Calculated properties

Q: What does r2SCAN with semicore states give for the 24 In atoms in amorphous InGaZnO4 generated with a cooling rate of 270 K/ps (quenched, defect-free, sample ID 2) (remark: such values missed their lab check, which had only other elements; a learned potential made the glass)?
A: The mean absolute ¹¹⁵In NQCC (C_Q) over all In nuclei is 242 MHz, the average magnitude of C_Q(¹¹⁵In) for the 11 In atoms bonded to 5 O is 251 MHz and the average magnitude of C_Q(¹¹⁵In) for the 12 In atoms bonded to 6 O is 229 MHz.

Q: What does LAK on r2SCAN geometries give for the 12 In atoms in non-crystalline In–Ga–Zn oxide with [In]:[Ga]:[Zn] = 1:3:2 (quenched, defect-free, sample ID 2) (remark: such values missed their lab check, which had only other elements; a learned potential made the glass)?
A: The mean absolute ¹¹⁵In NQCC (C_Q) over all In nuclei is 206 MHz, the average magnitude of C_Q(¹¹⁵In) for the 6 In atoms bonded to 5 O is 219 MHz and the average magnitude of C_Q(¹¹⁵In) for the 6 In atoms bonded to 6 O is 193 MHz.